the Li$_{11}$RhMo$_{6}$O$_{24}$ (01$\bar{1}$) surface (P1) was studied in r2SCAN (remark: perhaps lowered by a distortion), where its surface energy γ equals 0.42 J m⁻². the Pd$_{7}$GaAs$_{2}$ (116) surface (I4/mmm) was studied in r2SCAN, where its surface energy γ equals 1.09 J m⁻².